Calculated properties

| Formula | Case | Functional | Remark | Work function Φ of the adsorbate/substrate system [eV] |
|---|---|---|---|---|
| clean Ru(0001) surface | adsorbed product of the step SiMe3(NMe2) → SiMe3* + NMe2*, adsorbate coverage of 0.99 per nm² | r²SCAN on r²SCAN+rVV10 geometries | the product may have lower forms | 4.11 |